Simulation summary

| Formula | Symmetry | System | Functional | Remark | IP [eV] |
|---|---|---|---|---|---|
| CuSi<sub>2</sub>P<sub>3</sub> | Cc, No. 9 | (110) surface, Cu-terminated, with P and Cu beneath, from the bulk band edges | r2SCAN | - | 4.64 |
| cadmium sulphate (CdSO4) | Cmcm, orthorhombic | (110) slab, top layer half a plane of Cd, then O, from the bulk band edges | HSE06 | - | 7.96 |
| AgBiFe<sub>2</sub>O<sub>6</sub>(O<sub>2</sub>) | P1, No. 1 | (111) surface, terminated by a half-occupied layer of O, with O beneath, from the bulk band edges | r2SCAN | - | 6.27 |
| AlAsO<sub>4</sub> | I-4, No. 82 | (112) surface, terminated by a half-occupied layer of O, with 2 O and AlAs beneath, from the bulk band edges | r2SCAN | - | 9.97 |
| BaZn<sub>2</sub>Si<sub>2</sub>O<sub>7</sub> | Cmcm, No. 63 | (001) surface, terminated by a half-occupied layer of Zn, with 2 O beneath, from the bulk band edges | r2SCAN | - | 6.39 |
| Sr<sub>6</sub>Rh<sub>5</sub>O<sub>15</sub> | R32, No. 155 | (21-31) surface, terminated by O (out of RhO<sub>2</sub>), with Sr (out of SrO), a half-occupied layer of O, Rh, SrO, RhO, 2 O and RhO<sub>2</sub> beneath, from the bulk band edges | HSE06 | - | 4.83 |
| YVO<sub>4</sub> | Cmcm, No. 63 | (112) surface, O-terminated, with O beneath, from the bulk band edges | HSE06 | - | 8.63 |
| Ca<sub>2</sub>AlMoO<sub>6</sub> | P2<sub>1</sub>/c, No. 14 | (001) surface, terminated by a half-occupied layer of Ca<sub>2</sub>O<sub>2</sub>, with 2 O beneath, from the bulk band edges | HSE06 | - | 3.16 |
| Rb2CuBr3 | Pnma | (013) surface, ending in 2 Br over RbBr, from the bulk band edges | HSE06 | - | 5.85 |
| NaNdS<sub>2</sub> | R-3m, No. 166 | (0001) surface, terminated by a half-occupied layer of Na, with S beneath, from the bulk band edges | HSE06 | 4f levels left out | 4.21 |
| AgBSe2 | P-1 | (001) surface, ending in Se over Se and B, from the bulk band edges | r2SCAN+rVV10 | - | 5.46 |
| orthorhombic BaNb<sub>2</sub>O<sub>6</sub> | C222<sub>1</sub>, No. 20 | (001) surface, terminated by 3 O, with 2 Nb beneath, from the bulk band edges | HSE06 | - | 7.76 |
| Ag<sub>2</sub>GaAlS<sub>4</sub> | I-4, No. 82 | (101) surface, S-terminated, with Ga beneath, from the bulk band edges | HSE06 | - | 6.79 |
| MgInGaF<sub>6</sub> | P312, No. 149 | (2-1-14) surface, MgInGaF<sub>6</sub>-terminated, with MgInGaF<sub>6</sub> beneath, from the bulk band edges | r2SCAN | - | 6.73 |
| Au<sub>3</sub>SnP<sub>7</sub> | P2<sub>1</sub>/m, No. 11 | (010) surface, AuSnP-terminated, with Au beneath, from the bulk band edges | r2SCAN | - | 4.38 |
| Ba<sub>7</sub>SrTi<sub>8</sub>O<sub>24</sub> | I4mm, No. 107 | (100) surface, Ti<sub>8</sub>O<sub>16</sub>-terminated, with Ba<sub>7</sub>SrO<sub>8</sub> beneath, from the bulk band edges | r2SCAN | - | 6.68 |
| GeSi<sub>2</sub>S<sub>6</sub> | C2/c, No. 15 | (11-1) surface, S-terminated, with S and SiS beneath, from the bulk band edges | HSE06 | - | 6.73 |
| Ba4MnGa2S6F4 | Cmce | (001) surface, ending in half a plane of F over Ga, from the bulk band edges | HSE06 | - | 5.84 |
| MgGa<sub>2</sub>SnN<sub>4</sub> | I-42m, No. 121 | (110) surface, MgSnN<sub>2</sub>-terminated, with Ga<sub>2</sub>N<sub>2</sub> beneath, from the bulk band edges | r2SCAN | - | 5.16 |
| TlLuSe<sub>2</sub> | R-3m, No. 166 | (10-14) surface, Se-terminated, with TlLu beneath, from the bulk band edges | r2SCAN+rVV10 | - | 4.16 |
| Mg(NO<sub>3</sub>)<sub>2</sub> | Pa-3, No. 205 | (100) surface, O-terminated, with NO beneath, from the bulk band edges | r2SCAN | - | 9.23 |
| LiTaF<sub>6</sub> | R-3, No. 148 | (11-26) surface, F-terminated, with 2 F beneath, from the bulk band edges | r2SCAN | - | 10.97 |
| CuInSeS | Cc, No. 9 | (11-1) surface, Cu-terminated, with Se beneath, from the bulk band edges | r2SCAN | - | 5.16 |
| Sr<sub>2</sub>P<sub>2</sub>O<sub>7</sub> | Pnma, No. 62 | (001) surface, SrO<sub>2</sub>-terminated, with P beneath, from the bulk band edges | HSE06 | - | 7.06 |
| Ba<sub>3</sub>SrNb<sub>2</sub>O<sub>9</sub> | P6<sub>3</sub>/m, No. 176 | (0001) surface, terminated by a half-occupied layer of Sr, with 3 O beneath, from the bulk band edges | r2SCAN | - | 3.61 |
| Cs<sub>2</sub>GeCl<sub>6</sub> | Fm-3m, No. 225 | (331) surface, terminated by 2 Cl, with CsCl beneath, from the bulk band edges | r2SCAN+rVV10 | - | 7.28 |
| CuZn<sub>3</sub>O(PO<sub>4</sub>)<sub>2</sub> | C2/m, No. 12 | (11-1) surface, O-terminated, with O (out of ZnO), Zn (out of ZnO) and P beneath, from the bulk band edges | r2SCAN | - | 6.71 |
| Ba<sub>4</sub>CaS<sub>5</sub> | R-3m, No. 166 | (10-14) surface, terminated by a half-occupied layer of CaS, with Ba beneath, from the bulk band edges | r2SCAN+rVV10 | - | 4.62 |
| C<sub>6</sub>H<sub>4</sub>CuN<sub>5</sub> | P-1, No. 2 | (122) surface, CuN-terminated, with N beneath, from the bulk band edges | HSE06 | - | 5.43 |
| AgP<sub>15</sub> | P-1, No. 2 | (1-10) surface, P-terminated, with 2 P, 2 P, P and P beneath, from the bulk band edges | r2SCAN+rVV10 | - | 5.50 |
| Sc<sub>2</sub>Se<sub>3</sub> | C2/m, No. 12 | (131) surface, Sc<sub>2</sub>Se<sub>3</sub>-terminated, with Sc<sub>2</sub>Se<sub>3</sub> beneath, from the bulk band edges | HSE06 | - | 5.65 |
| half-Heusler YPdSb | - | (100) surface, terminated by a half-occupied layer of Pd, with YSb beneath, from the bulk band edges | HSE06 | - | 3.66 |